Simulation summary

- Li4AgF5 (C2/m), -0.75% biaxial strain in the (001) plane: GGA-PBEsol mean electron effective mass 1.06 m_e
- ordered Hf0.4Ti0.6N (C2/m), uniaxial strain ε = +2.25% along [001]: GGA-PBE volume 10.7 Å³/atom